Computed values

Task: estimate the transition-state theory on PBEsol with r²SCAN+rVV10's prefactor result for a single adsorbed cobalt atom on (111)-oriented iridium strained 1.5% in biaxial tension (remark: not checked against measurements).
Answer: rate per path of hopping in the easiest direction (25 °C) 3e+06 s⁻¹, rate per path of hopping in the easiest direction (100 °C) 4.7e+07 s⁻¹, rate per path of hopping in the easiest direction (250 °C) 1.1e+09 s⁻¹ and rate per path of hopping in the easiest direction (400 °C) 6e+09 s⁻¹